DFT results

the reaction CH3C(CH)CH2* → CH3CCH2* + CH* on N/Ti-terminated TiN(100)
functional: r2SCAN+rVV10//rev-vdW-DF2
remark: not checked against measurements
reaction energy with each species adsorbed separately: 1.20 eV

H-covered Si(001)-2×1 with rebonded SB steps, reaction H* + H* → H2(g) (recombinative desorption) at two neighbouring rebonded atoms at a step's foot (Si-H and Si-H), 4.73 nm² cell
functional: ωB97M-V//r2SCAN+rVV10
remark: not checked against measurements
energy of reaction to the separated products: 2.73 eV
energy of reaction to the adsorbed products (desorption not included): 2.65 eV
energy needed to release the adsorbed product into the gas phase: 0.08 eV